Calculated properties

zinc telluride, Fe_Zn defect, neutral defect with 4 unpaired electrons by DFT-r2SCAN -> Fe–Te interatomic distance (4 closest Te neighbours) 2.64 Å, harmonic iron–tellurium stretch constant for the 4 closest tellurium atoms 4.1 eV/Å²